Calculated properties

## orthorhombic Mg2ZnCdS3Se (No. 38)
rSCAN results
directionally averaged hole effective mass (harmonic mean): 0.530 m_e
mixing energy relative to Mg2Cd2S3Se and Mg2Zn2S3Se in the Amm2 structure: 23.35 meV per atom

## rhombohedral RhCoPt2 (11-20) (No. 166), 6.7 Å thick film
hybrid DFT (HSE06) results
total magnetic moment per atom: 1.12 μB per atom

## CoPd2 (C2/m), (100) surface, 14.5 Å film
hybrid DFT (HSE06) results
work function φ: 4.53 eV

## monoclinic Cu2ZnSnSe3Te (No. 8), As atom occupying a Te lattice site, 1-in-4 replacement
DFT (PBEsol) results
average DOS within approximately ±0.4 eV of the Fermi level: 0.259 states/eV per atom

## monoclinic RuPd3Si4 (No. 6)
PET-MAD-S 1.6 (machine-learned potential) results
formation energy from the elements: -0.55 eV atom⁻¹

## trigonal YF3 (0001) (No. 165), 10.4 Å thick film
DFT (PBEsol) results
electron affinity (EA): 1.43 eV

## orthorhombic BaZnO2 (No. 63)
DFT (r2SCAN) results
formation energy from the elements: -2.26 eV atom⁻¹

## tetragonal Ba2GaNbO6 (No. 123), neutral Nb antisite on the Ga site, vs. pure elements, 40 atoms/cell
DFT (r2SCAN) results
E_f: -2.63 eV

## NiCu4, (110) film, about 8 Å thick ({210} on the underlying cubic axes)
hybrid DFT (HSE06) results
work function φ: 4.28 eV

## tetragonal La2Pd3AgGe4 (No. 115), neutral Ge antisite on the Pd site (5-fold site), calculated in a cell of 30 atoms
DFT (r2SCAN) results
average displacement of first-nearest-neighbor atoms away from the defect site: 0.070 Å
largest displacement of a host atom: 0.163 Å

## tetragonal Ti2Ga (No. 139), Si atom occupying a Ga lattice site, 1-in-9 replacement
DFT (r2SCAN) results
substitution energy E_sub: -0.24 eV

## hexagonal Ba2PdCuP2 (No. 187), neutral Pd vacancy, calculated in a cell of 24 atoms
DFT (r2SCAN) results
remark: doubtful
average DOS within approximately ±0.4 eV of the Fermi level: 0.311 states/eV per atom

## YSc2N3 (P4/nmm)
DFT (PBEsol) results
formation energy from the elements: -1.97 eV atom⁻¹

## tetragonal SrGa6 (No. 123), neutral native Sr interstitial, calculated in a cell of 28 atoms
hybrid DFT (HSE06) results
average DOS within approximately ±0.4 eV of the Fermi level: 0.230 states/eV per atom

## tetragonal HfTa4Si3 (No. 140)
r2SCAN+SOC results
average DOS within approximately ±0.4 eV of the Fermi level: 0.525 states/eV per atom

## orthorhombic Pb3CdSeTe3 (010) (No. 38), 8.8 Å thick film
DFT (PBEsol) results
surface energy: 0.37 J/m2

## orthorhombic HfTa2Zr3GaBi2 (No. 38)
DFT (r2SCAN) results
average DOS within approximately ±0.4 eV of the Fermi level: 0.615 states/eV per atom

## rhombohedral ZnMn2SnO6 (No. 146), neutral Mn vacancy (site 1 of 2), calculated in a cell of 40 atoms
EV93 results
calculated largest gap near E_F: 0.243 eV
calculated energy gap between occupied and unoccupied states: 0.000 eV

## Rh5Ni, (110) film, about 8 Å thick ({100} on the underlying cubic axes), with Pd for the outermost Ni
DFT (PBEsol) results
work function φ: 5.24 eV

## V4Rh (C2/m), (001) surface, 10.5 Å film
hybrid DFT (HSE06) results
remark: doubtful: it includes the strain energy of another functional's geometry
surface energy: 3.05 J/m2

## SC16 GaAs, Cl atom occupying an As lattice site, 1-in-16 replacement
DFT (LDA) results
remark: doubtful: it includes the strain energy of another functional's geometry
substitution energy E_sub: -0.12 eV

## tetragonal Pt12GaSn3 (No. 123), neutral Ga antisite on the Pt site (site 3 of 5), calculated in a cell of 32 atoms
DFT (PBEsol) results
average DOS within approximately ±0.4 eV of the Fermi level: 0.370 states/eV per atom

## Zr2Ru3In (P4/mmm), neutral In-on-Ru antisite (next to 4 In, 6 Ru and 4 Zr), 24-atom cell, from the pure elements
DFT (PBEsol) results
remark: doubtful
E_f: 1.35 eV

## trigonal BaRhTeO6 (11-20) (No. 149), 5.2 Å thick film
hybrid DFT (HSE06) results
total magnetic moment per atom: 0.11 μB per atom

## monoclinic Rh2In5 (110) (No. 12), 11.1 Å thick film
hybrid DFT (HSE06) results
average DOS within approximately ±0.2 eV of the Fermi level: 0.359 states/eV per atom

## YAgSe2 (P-421m), (001) surface, 4.3 Å film
SevenNet-0+D3(BJ) (machine-learned potential) results
surface energy: 0.51 J/m2

## orthorhombic Sc4AlInN6 (No. 65)
DFT (LDA) results
remark: doubtful: the cell and its end members may not have kept one structure
mixing energy relative to Sc2InN3 and Sc2AlN3 in the I4/mmm structure: 21.72 meV per atom

## tetragonal Sc5SiSe4 (No. 87)
OFR2 results
calculated band gap: 0.00 eV

## Mg2Zn3S3Te2 (R3m), (11-20) surface, 4.1 Å film
hybrid DFT (HSE06) results
surface energy: 0.29 J/m2

## tetragonal Ag4CuZn5 (110) (No. 123), 8.4 Å thick film
DFT (r2SCAN) results
surface energy: 1.07 J/m2

## monoclinic LiZnCl3 (No. 12)
rVV10 results
calculated min. direct gap: 3.906 eV

## ThSi2-type YSi2 (No. 141)
DFT (PBEsol) results
formation energy from the elements: -0.63 eV atom⁻¹